cubic CIrSc3 [Pm-3m, #221] / DFT (PBE) / total magnetic moment per atom: 0.0 μB/atom
monoclinic F11KMgZr2 [Cm, #8] / r2SCAN meta-GGA / total magnetic moment per atom: 0.0 μB/atom
orthorhombic F2OPb2 [Pnma, #62] / r²SCAN+rVV10 / total magnetic moment per atom: 0.0 μB/atom
monoclinic LiSn [P2/m, #10] / r2SCAN meta-GGA / total magnetic moment per atom: 0.0 μB/atom
Ba4Co2Sc2O11 [R-3m] / r²SCAN+U / total magnetic moment per atom: 0.0 μB/atom
tetragonal CuMnS2 [I-42d, #122] / r2SCAN meta-GGA / total magnetic moment per atom: 1.0 μB/atom
K2FeF4 [I4/mmm] / r²SCAN+rVV10 / total magnetic moment per atom: 0.0 μB/atom
zinc-blende calcium monotelluride / r2SCAN meta-GGA / total magnetic moment per atom: 0.0 μB/atom
MnOsAl [P-1] / r2SCAN meta-GGA / total magnetic moment per atom: 0.0 μB/atom
monoclinic Cl5FeW [C2/m, #12] / r²SCAN+U+rVV10 / total magnetic moment per atom: 1.0 μB/atom
trigonal Na3InCl6 [P-31c] / DFT (PBE) / total magnetic moment per atom: 0.0 μB/atom
orthorhombic Ag2Cl4Fe [Cmmm, #65] / r²SCAN+rVV10 / total magnetic moment per atom: 0.0 μB/atom
lepidocrocite (iron(III) oxyhydroxide) [Cmcm, #63] / r²SCAN+U / total magnetic moment per atom: 0.0 μB/atom
orthorhombic BaO7Te2 [Imma, #74] / DFT (PBE) / total magnetic moment per atom: 0.0 μB/atom
TiVAl5Si [P4/mmm] / r2SCAN meta-GGA / total magnetic moment per atom: 0.0 μB/atom
orthorhombic F4Li2OV [Cmcm, #63] / r²SCAN+U (remark: the magnetic order is undecided) / total magnetic moment per atom: 0.1 μB/atom
tetragonal BBiF6 [P4/nmm, #129] / r2SCAN meta-GGA / total magnetic moment per atom: 0.0 μB/atom
HgO [I41/acd] / r²SCAN+rVV10 / total magnetic moment per atom: 0.0 μB/atom
cubic Ba3MgS4 [I-43m, #217] / r2SCAN meta-GGA / total magnetic moment per atom: 0.0 μB/atom
tetragonal KSe4Sm [P4/nbm, #125] / DFT (PBE) (remark: 4f moments left out) / total magnetic moment per atom: 0.0 μB/atom
tetragonal BaF6MgPb [I4mm, #107] / HSE06 hybrid DFT / total magnetic moment per atom: 0.0 μB/atom
monoclinic AgCl6CuK2 [P2_1/c, #14] / r²SCAN+rVV10 (remark: the magnetic order is undecided) / total magnetic moment per atom: 0.0 μB/atom
Cs2MgFe(CN)6 [Fm-3m] / r2SCAN meta-GGA / total magnetic moment per atom: 0.0 μB/atom
tetragonal Ir3Mg2PtTa2 [P4_2/mcm, #132] / DFT (PBE) / total magnetic moment per atom: 0.0 μB/atom